Calculated properties

Q: What does HSE06 hybrid DFT give for S on As's site next to a vacancy of Ga in zinc-blende GaAs [F-43m] (in its lowest form at each charge)?
A: The V<sub>rel</sub> (q = -1, E<sub>F</sub> = VBM) is -15.3 Å3, the relaxation volume of the defect with charge -1, electron chemical potential at the CBM is -34.1 Å3, the biaxial strain coefficient of the defect formation energy ((001) plane, tensile positive), lowest value over all orientations, charge state -1, Fermi energy at the valence-band edge is 58 meV/%, the maximum dE_f/dε over defect orientations for biaxial tensile strain in the (001) plane, q = -1, E<sub>F</sub> at the VBM is 90 meV/%, the lowest slope of formation energy vs. tensile strain among defect orientations, uniaxial stress along [110], charge -1, Fermi level at the valence band maximum is 15 meV/% and the max. dE_f/dε over orientations (uniaxial stress ∥ [110], tensile ε > 0, q = -1, E<sub>F</sub> = E<sub>VBM</sub>) is 73 meV/%.